First-principles data

According to r2SCAN meta-GGA, orthorhombic CaNiCu3Al [#38] has an enthalpy of formation of -0.24 eV/atom. According to r2SCAN meta-GGA, cubic Li2NiGe [#216] has an enthalpy of formation of -0.35 eV/atom. At the r2SCAN meta-GGA level, hexagonal Zr6PtSb2 [#189] shows an enthalpy of formation of -0.82 eV/atom. According to r2SCAN+rVV10, Ca7Tl2N2Te [Cmmm] has an enthalpy of formation of -1.01 eV/atom. According to r2SCAN meta-GGA, tetragonal LiPtH [#123] has an enthalpy of formation of -0.49 eV/atom. At the HSE06 hybrid DFT level, rhombohedral RbKSn2O3 [#166] shows an enthalpy of formation of -1.41 eV/atom. According to r2SCAN meta-GGA, hexagonal Sc5Tl3 [#193] has an enthalpy of formation of -0.37 eV/atom. According to r2SCAN+rVV10, LiTlSe [P4/nmm] has an enthalpy of formation of -0.89 eV/atom. According to r2SCAN+rVV10, K4ZnPF3 [P63/mmc] has an enthalpy of formation of -2.15 eV/atom. According to r2SCAN+rVV10, Tl2MgSe2 [P-4m2] has an enthalpy of formation of -0.77 eV/atom. At the r2SCAN+rVV10 level, tetragonal LaRh2Ga2 [#129] shows an enthalpy of formation of -0.88 eV/atom. According to r2SCAN+rVV10, trigonal La2SbBr2 [#164] has an enthalpy of formation of -1.87 eV/atom. At the r2SCAN+D4 level, orthorhombic TaCO4 [#65] shows an enthalpy of formation of -2.27 eV/atom. According to r2SCAN meta-GGA, tetragonal CsAl3 [#119] has an enthalpy of formation of -0.01 eV/atom. According to r2SCAN meta-GGA, triclinic ordered Rb0.5Na0.5GeI3 [#1] has an enthalpy of formation of -0.81 eV/atom. According to r2SCAN+rVV10, orthorhombic La3Tl5 [#63] has an enthalpy of formation of -0.56 eV/atom.